First-principles data

PBEsol gives Al₅IrNb₂ (C2/m, No. 12) an electronic density of states near the Fermi level (within about 0.2 eV) of 0.560 states/eV per atom.
r2SCAN predicts that Ge₄Mn₆SiSn (P6/mmm, No. 191) has a spin polarization near E_F of -27.08 % and a maximum local spin moment of 2.403 μB.
PET-MAD-S 1.6 (machine-learned potential) gives Ag₂BeTe₄Ti (Ama2, No. 40) a B_0 of 47 GPa.
r2SCAN gives Na₂S₄TaV (P6̄2m, No. 189) a harmonic mean of the directional hole effective masses of 1.382 mₑ and a ΔE relative to the P6̄m2 configuration of -2.885 meV per atom.
HSE06 predicts that Rb2Na2AuBr2Cl (P2/m) has a formation energy of -1.37 eV atom⁻¹.
MACE-MPA-0 (machine-learned potential) gives Fe₂PdPtTe₈ (C2/m, No. 12) a volume of 25.5 Å3/atom.
PBEsol gives SrBaZr2O6 (P4/mmm) a volume of 14.4 Å3/atom.
WC gives Hf2V3Fe (R-3m) a volume of 15.1 Å3/atom.
rVV10 gives C₂I₄O₂Pt₂ (C2/c, No. 15) a volume of 28.3 Å3/atom.
HSE06+D3 predicts that C₂₀H₈S₂ (P2₁/c, No. 14) (external pressure of 2 GPa) has a longest S–X distance (X = first-shell neighbor) of 1.754 Å and a relative volume change of -11.09 %.
EAM (force field) predicts that Fe₄PdPt (F4̄3m, No. 216) (ε_[001] = +2%, uniaxial) has a volume of 12.6 Å3/atom.
r2SCAN predicts that CGaTi₃ (Pm3̄m, No. 221) (biaxially strained by -3% in the (001) plane) has a volume of 13.6 Å3/atom.
r2SCAN predicts that lutetium polonide (P6₃/mmc, No. 194) has a lowest Γ-point phonon frequency excluding acoustic modes (imaginary reported as negative) of 71.13 1/cm.
PBEsol predicts that NbTa₆W₅ (Immm, No. 71) has an electronic density of states near the Fermi level (within about 0.4 eV) of 0.848 states/eV per atom.
WC gives Ag2BiGaSe4 (P1) (Cm order) an electronic density of states near the Fermi level (within about 0.4 eV) of 0.218 states/eV per atom.
r2SCAN predicts that BaRu2Ge2 (Fddd) (at 6 GPa) has an electronic density of states near the Fermi level (within about 0.2 eV) of 0.256 states/eV per atom.
PBEsol predicts that Li₃NpSe₄ (Fmmm, No. 69) has a volume of 20.5 Å3/atom.
PBEsol gives Ba3Sr2CdO6 (C2) a volume of 18.2 Å3/atom.
PBEsol gives C₂GaMo₃ (P6₃/mmc, No. 194) an electronic density of states near the Fermi level (within about 0.4 eV) of 0.658 states/eV per atom, a Hill-averaged shear modulus G_H of 115.1 GPa, a Hill-averaged Young's modulus of 297.4 GPa, a c11 of 390.2 GPa, a c12 of 170.7 GPa and a c13 of 166.6 GPa.
HSE06 gives Sc3Cu2Zn (P4/mmm) a formation energy of -0.32 eV atom⁻¹.
mBEEF gives Pd₂PtSc₄Zn (R3̄m, No. 166) an electronic density of states near the Fermi level (within about 0.2 eV) of 0.644 states/eV per atom.
MACE-MPA-0 (machine-learned potential) predicts that C₂GaNb₄P (P6̄m2, No. 187) (external pressure of 1.5 GPa) has a volume of 14.2 Å3/atom.
PBEsol predicts that Ir₂RuZr (P4/mmm, No. 123) has an electronic density of states near the Fermi level (within about 0.2 eV) of 1.030 states/eV per atom, a mean Fermi velocity ⟨v_F⟩ of 4.363 10⁵ m/s, a Hill-averaged shear modulus G_H of 140.5 GPa, a Hill-averaged Young's modulus of 361.8 GPa, a c11 of 392.8 GPa and a c12 of 228.0 GPa.
MACE-MPA-0 (machine-learned potential) predicts that H₆LiNa₂Rh (P3̄m1, No. 164) has a c44 of 4.61 GPa, a Poisson's ratio (Voigt–Reuss–Hill average) of 0.281, a v_L (polycrystal) of 4.387 km/s, an isotropic aggregate V_S of 2.420 km/s and a θ_D from elastic constants of 350.4 K.
vdW-DF2 gives S₃SnSr (Pm3̄m, No. 221) a B_0 of 44 GPa.
BEEF-vdW predicts that Hg₄Mg₃Se₂Te₅ (R3m, No. 160) (ε_[0001] = +0.8%, uniaxial) has a volume of 34.6 Å3/atom.
r2SCAN+SOC gives Hf4Mo (C2/m) an electronic density of states near the Fermi level (within about 0.2 eV) of 0.984 states/eV per atom.
LDA gives BaSBr (C2/m) a theoretical E_g of 1.97 eV.
PBEsol predicts that Pb₆STe₅ (C2/m, No. 12) (biaxially strained by -1% in the (010) plane) has an effective mass of electrons of 0.12 mₑ.
MACE-MPA-0 (machine-learned potential) predicts that Nb2NiAl3 (P63/mmc) (+2.4% biaxial strain in the (10-10) plane, other dimensions held) has a strain energy per atom of 18.98 meV per atom and a mean in-plane stress (negative in compression) of 7.831 GPa.
r2SCAN gives CaO₈SrY₄ (Amm2, No. 38) (biaxially strained by +1.2% in the (001) plane) a theoretical E_g of 3.73 eV.
PBE0+SOC gives C8H7NO2 (P21) a theoretical E_g of 4.12 eV.